Calculated properties

r2SCAN+rVV10 predicts that substitutional P on a Mo site at the tetragonal MoSi2(110)/bilayer-graphene coincidence interface (lowest-energy site, 1 solute per 0.71 nm² of interface area, 4:13 surface unit-cell matching, 13.9° relative rotation, graphene strains 2.1% and 1.8%) (remark: an idealized interface, with no sites tried inside the graphene) has a smallest P-Si spacing around the P solute of 2.27 Å, a smallest P-Mo spacing around the P solute of 2.67 Å, a Bader partial charge of the P impurity atom of -1.10 e and a Voronoi atomic volume of segregated P of 17.3 Å3.